## (111) surface of CdF2, top Cd atom (originally bonded to 7 F), surface unit cell of 1.50 nm²
r2SCAN+rVV10 results
Bader charge q of the cadmium atom: 1.53 e
shortest Cd–surface bond length: 2.32 Å